Calculated properties

Task: estimate the transition-state theory with Eckart tunneling on r2SCAN-D4//ωB97X-D3(BJ) result for the gas-phase ligand exchange Ir(hfac)(CO)2 + AlCl3 → IrCl(CO)2 + Al(hfac)Cl2 (hfac: hexafluoroacetylacetonate) (remark: not checked against measurements; overstated, as the saddle lies below the reactants).
Answer: log₁₀ of the rate coefficient in cm³ molecule⁻¹ s⁻¹ at 100 °C in the high-pressure limit -10.1, log₁₀ of the rate coefficient in cm³ molecule⁻¹ s⁻¹ at 200 °C in the high-pressure limit -11.2, log₁₀ of the rate coefficient in cm³ molecule⁻¹ s⁻¹ at 300 °C in the high-pressure limit -12.0 and log₁₀ of the rate coefficient in cm³ molecule⁻¹ s⁻¹ at 400 °C in the high-pressure limit -12.6

Task: estimate the DFT (r2SCAN) result for Ti at the Al position (Ti$_{\mathrm{Al}}$) in cubic AlOs (space group Pm$\bar{3}$m, no. 221) (rich limits set by the pure elements or spontaneous vacancies, ignoring other compounds) (remark: not checked against measurements).
Answer: solution energy of Ti under Os-rich conditions, relative to bulk Ti -1.87 eV and solution energy of Ti under Al-rich conditions, relative to bulk Ti -0.99 eV

Task: estimate the r2SCAN on HSE06 geometries result for Y at the Zr position next to Y at the Zr position (Y$_{\mathrm{Zr}}$–Y$_{\mathrm{Zr}}$) in monoclinic ZrO$_2$ (charge -1, spin 1/2, about C1 symmetry, nucleus: O with 2 Zr at 2.02 to 2.05 Å and 1 Y at 2.28 Å, 2.81 Å from the atom with the most spin) (remark: this charge is never the stable one; in a test radical the isotropic part was over 25% off the all-electron value).
Answer: Fermi contact hyperfine coupling a$_{iso}$ of ¹⁷O -4.90 MHz and ¹⁷O dipolar hyperfine coupling T (A∥ = a$_{iso}$ + 2T) -6.25 MHz

Task: estimate the binary-encounter-Bethe (BEB) theory on G0W0 levels//ωB97X-D3(BJ) result for gaseous TaO2Cl (name: chlorodioxotantalum) (remark: not checked against measurements).
Answer: total electron-impact ionization cross section Q$_{ion}$(12 eV) 0.0906 Å², total electron-impact ionization cross section Q$_{ion}$(15 eV) 1.38 Å², total electron-impact ionization cross section Q$_{ion}$(20 eV) 3.94 Å², total electron-impact ionization cross section Q$_{ion}$(30 eV) 7.28 Å², total electron-impact ionization cross section Q$_{ion}$(50 eV) 10.2 Å² and total electron-impact ionization cross section Q$_{ion}$(70 eV) 11.0 Å²

Task: estimate the HISS result for a Ga vacancy near the interface of Si$_3$N$_4$ on the polar faces of Al$_{0.25}$Ga$_{0.75}$N (0.7 Å into the Al0.25Ga0.75N from interface 1, the metal face, (0001), of Al0.25Ga0.75N against Si3N4, at a site bonded to 4 N) (remark: one site in one model; a metastable level in HSE06; the same calculation in HSE06 missed its lab check).
Answer: defect transition level (0/-1) above E$_V$ of Al$_{0.25}$Ga$_{0.75}$N 2.18 eV

Q: What does r2SCAN+rVV10//rev-vdW-DF2 give for the reaction Rh(C2H4)2(acac)* → Rh(CH3C(O)CHC(CH2)O)(C2H4)2* + H* on Rh(111) precovered with 10.2 O per nm² (1.57 nm² cell, acac: acetylacetonate) (remark: the same calculation in rev-vdW-DF2 missed its lab check on clean surfaces' barriers; the energy of spin polarization is rev-vdW-DF2's; the slab's lower magnetic state isn't used; it binds differently on the clean surface)?
A: The ΔE$_{TS}$ relative to the clean surface (gas-phase reference for both) is 2.04 eV.

Task: estimate the DD-r2SCAN result for P at the N position (P$_{\mathrm{N}}$) in wurtzite AlN (space group P6$_3$mc, no. 186) (net spin 0 μB at charge +4 and 1 μB at charge +3) (remark: it has rearranged away from the named sites; the same atoms are lower as another defect; a lower electronic state was found; an unsure charge correction; one vibration describes it poorly; such barriers missed their lab check, and real ones can be far lower).
Answer: E$_b$ (Marcus), electron capture, q = +4 2.03 eV, classical thermal barrier for hole capture from the 1D configuration-coordinate model, starting charge state +3 0.47 eV and Marcus barrier for hole capture in charge state +3 0.32 eV

Q: What does RPBE give for Zn at the coincidence interface of Mo(110) with O-terminated α-quartz SiO2(0001) (one solute atom per 1.19 nm², matched at 17:6 surface cells, rotated by 4.7°, SiO2 strained by -0.9% and -4.3%) (remark: the same calculation in r2SCAN missed its lab check; an idealized interface, with no sites tried inside the SiO2; the partner has distorted; the conductor would break within itself first; the fracture surfaces are metastable; the bare oxygen-rich face may have a lower form)?
A: The ΔW$_{sep}$ per solute atom (Rice-Wang), solute on the Mo fracture surface, negative for embrittlement is -1.62 eV.

Task: estimate the HSE06 on r2SCAN geometries result for an O atom (bonded to 1 In and 3 Zn; 2.64 Å from the defect) at an O vacancy (charge +2; the missing O was bonded to 1 In, 1 Ga and 2 Zn; nearest metals Zn at 2.2 Å, Ga at 2.3 Å, Zn at 2.4 Å, In at 2.6 Å and Zn at 3.4 Å) in amorphous indium gallium zinc oxide with an atomic ratio of In:Ga:Zn = 2:1:3 (remark: such values missed their lab check; a learned potential made the glass).
Answer: C_Q(¹⁷O) 3.13 MHz

Q: What does LC-ωPBE-D3(BJ)/SMD//B3LYP-D4 give for Si-H bond breaking by aqueous HF$_2$⁻ etchant on silicon (SiH(SiH$_3$)(OH)-H cluster model) (3 further explicit waters, etchant at 1 mol/L, associative path) (remark: this method missed its lab check; the change with temperature is unreliable)?
A: The per-bond log10 TST rate (rate in s⁻¹) for 1 M etchant at T = 80 °C is 2.3.

Task: estimate the r2SCAN with a full core hole result for an O atom (neighbours Ga at 1.79 Å (which has 4 O), Ga at 1.88 Å (5 O), Ga at 2.21 Å (5 O); 3.57 Å from the defect) at an O vacancy (charge +2; the missing O was bonded to 1 In, 2 Ga and 1 Zn; nearest metals In at 2.4 Å, Ga at 2.5 Å, Zn at 2.7 Å, Ga at 2.8 Å and Zn at 3.2 Å) in amorphous indium gallium zinc oxide with an atomic ratio of In:Ga:Zn = 1:4:1 (remark: such values missed their lab check; a learned potential made the glass; includes a lasting rearrangement of the glass).
Answer: ΔE$_{onset}$ (O K-edge XAS, relative to the same atom without the defect) -0.27 eV and shift of the intensity-weighted mean energy of the O K-edge absorption vs. the same atom with the defect absent -0.13 eV

Task: estimate the RPBE on r2SCAN+rVV10 geometries result for the Mo/o-ZrO$_2$/Mo stack in short circuit ((001)-oriented Pca2_1 film, (110)-oriented metal) (8 cation planes thick, bcc Mo strained to fit the film, abrupt single-domain model, polarization counted from cubic fluorite, with 1 O added for each outermost cation at its top interface, polarized toward the top interface) (remark: not checked against measurements; an energy is sensitive to the k-mesh; includes any change in the interface's reconstruction).
Answer: uncorrected reaction energy for adding oxygen to the stoichiometric interface from O$_2$ at 0 K -3.38 eV per O added

Q: What does DFT (r2SCAN) give for the H interstitial next to an O vacancy (H$_{\mathrm{i}}$–V$_{\mathrm{O}}$) in alpha-quartz SiO$_2$ (space group P3$_2$21, no. 154) (net spin 1 μB at charge 0 and 0 μB at charge -1, in a metastable form at charge 0) (remark: one charge is never the lowest (negative U); one vibration describes it poorly; such barriers missed their lab check, and real ones can be far lower)?
A: The classical activation energy for electron capture at charge 0, from the CC diagram is 0.08 eV and the E$_b$ (Marcus), electron capture, q = 0 is 0.00 eV.

Q: What does rev-vdW-DF2 give for Sc(CH$_3$NCH$_2$) on the Sc/Si-terminated ScSi(010) surface (c < a < b setting)?
A: The intra-adsorbate Sc–N bond length is 2.12 Å and the intra-adsorbate C–N bond length is 1.46 Å.

Q: What does r2SCAN+rVV10 give for a top Co atom (originally bonded to 5 O) carrying 2 Cl and 2 CO (the surface has 2 H on its O atoms) on bare CoO(100) (1.42 nm² cell) (remark: a state is an ion pair, not a neutral adsorbed molecule; a state may be metastable; another spin state is close in energy; its electronic state is in doubt)?
A: The net Bader charge on the Co atom is 0.93 e, the sum of the Bader charges of the ligands is -1.75 e, the outward displacement of the Co atom is 2.62 Å and the CN of Co to the surface (remaining bonds, excluding ligands) is 0.

Task: estimate the DFT (r2SCAN) result for a Ge monovacancy near the interface between Al$_2$O$_3$ and Ge(001) (0.6 Å into the Ge from interface 1, the upper (001) face of Ge against Al2O3, at a site bonded to 2 Ge + 2 O) (remark: one site in one model; the defect moves or rebonds away from this site; includes a wider rearrangement of the stack; its rebonding leaves an atom further out short of a bond; not converged with the cell's size; the same calculation in HSE06 missed its lab check).
Answer: effective correlation energy U_eff at charge state -3 -0.45 eV